First-principles data

Ba₂Pb(AsO₄)₂ (R3̄m) by r2SCAN shifted to the HSE06 gap with spin–orbit coupling -> refractive index at 589 nm (across c) 1.95, refractive index at 589 nm (along c) 1.98